First-principles data

Compound, Symmetry, Case, Theory, Remark, Result
monoclinic HfO₂, -, "As dopant on an O site (As_O), charge +2, spin 1/2, on the O site with 3 Hf at a mean 2.08 Å, about C1 symmetry, nucleus: O with 3 Hf at 2.09 to 2.21 Å and 1 As at 2.25 Å, 2.25 Å from the atom with the most spin", r²SCAN on HSE06 geometries, this charge is never the stable one; in a test radical the isotropic part was over 25% off the all-electron value, "¹⁷O isotropic hyperfine coupling constant -23.9 MHz; oxygen-17 anisotropic hyperfine constant b, defined by A∥ = a + 2b -9.44 MHz"
quartz (SiO₂), P3₂21, "O interstitial (Oᵢ), charge -1, spin 1/2, about C1 symmetry, nucleus: O with 2 Si at 1.70 to 1.82 Å, part of the defect and with the most spin", DD-PBE0 on HSE06 geometries, -, "¹⁷O isotropic hyperfine coupling constant -20.2 MHz; oxygen-17 anisotropic hyperfine constant b, defined by A∥ = a + 2b -95.9 MHz; spin-up minus spin-down electron count in the atom's Voronoi cell 0.561 electrons"
α-Al₂O₃, -, "pair made of a vacant Al site and H at an interstitial site (Va_Al–Hᵢ), charge 0, spin 1, about C1 symmetry, nucleus: O with 3 Al at 1.80 to 1.88 Å, 2.8 Å from the atom with the most spin", DFT-HSE06, the ground state is unsure, "¹⁷O isotropic hyperfine coupling constant -6.10 MHz; oxygen-17 anisotropic hyperfine constant b, defined by A∥ = a + 2b -3.73 MHz; ¹⁷O quadrupole coupling constant -1.79 MHz; η_EFG 0.88; spin-up minus spin-down electron count in the atom's Voronoi cell 0.051 electrons; integrated s spin density inside the atomic PAW sphere 0.002 electrons"
monoclinic ZrO₂, -, "Zr interstitial (Zrᵢ), charge +1, spin 1/2, about C1 symmetry, nucleus: O with 4 Zr at 2.14 to 2.24 Å, 2.16 Å from the atom with the most spin", PBEsol on HSE06 geometries, -, "¹⁷O isotropic hyperfine coupling constant 1.73 MHz; oxygen-17 anisotropic hyperfine constant b, defined by A∥ = a + 2b -3.39 MHz; ¹⁷O quadrupole coupling constant 1.15 MHz; spin-up minus spin-down electron count in the atom's Voronoi cell 0.044 electrons"